When Al on Si's site next to interstitial Li in diamond cubic Si [Fd-3m] (charge 0, C3v symmetry) is calculated with r²SCAN, the d(Li–Al) at the defect (64-atom host supercell, 1 k-point) is 2.437 Å, the ⟨d(Al–Si)⟩ (defect Al, 4 neighbors, 64-site cell, 1 k-point) is 2.434 Å and the total spin magnetic moment is 0 Bohr magnetons.